Calculated properties

When CsLaTeS (P1) is calculated with GGA-PBEsol, the mean atomic volume is 37 Å³/atom.
We ran HSE on a (110)-oriented surface of Mn2FeAl3 (P4/mmm) (d_slab = 4.0 Å) and found that its calculated E_gap is 0.0 eV.
We ran HISS+SOC on the (11-20) surface of MgCd2S2Te (P3m1) (6.4 Å film) and found that its calculated lowest direct bandgap is 2.775 eV.
We ran GGA-PBEsol on Cu4MnSe4 (I-42m) and found that its mean atomic volume is 19 Å³/atom.